Calculated properties

| Crystal | Case | Functional | Remark | Cu 2p3/2 core-level binding energy (CLBE, Fermi-level reference, aligned to one measured peak) [eV] | Cu 2p3/2 binding energy shift relative to the substrate peak [eV] |
|---|---|---|---|---|---|
| clean Cu(111) | surface Cu atom (bonded to 9 Cu, and to O of the adsorbate; 0.1 Å above the adsorbate-free surface's top heavy atom; one of 3 alike) beside reacted N2O (split into N2 (on Cu) and O (on Cu)), θ = 1.14 nm⁻² | PBEsol ΔSCF on r²SCAN+rVV10 geometries | other products may be lower | 932.46 | -0.35 |